Simulation summary

PBE gives Na3LiCl4 (Pm-3m) (remark: doubtful: it includes the strain energy of another functional's geometry) a mixing energy relative to NaCl and LiCl in the Fm3̄m structure of 24.26 meV atom⁻¹. PBE predicts that NaLiCl2 (P4/mmm) (remark: doubtful: it includes the strain energy of another functional's geometry) has a mixing energy relative to NaCl and LiCl in the Fm3̄m structure of 36.00 meV atom⁻¹.